Q: What does DFT (LDA) give for tetragonal TiTaO4 [I-4m2, #119] (+1.6% biaxial strain in the (001) plane)?
A: The DOS within ~0.2 eV of EF is 0.754 states/eV per atom, the degree of spin polarisation around EF is 77.88 % and the highest spin moment of any atom is 0.513 Bohr magnetons.